Calculated properties

According to r2SCAN, Ag1 Cu1 F4 in C2/c, #15 has an energy above hull (E<sub>hull</sub>) of 76 meV per atom, a cohesive energy of 3.23 eV/atom and a theoretical density of 5.44 g/cm3.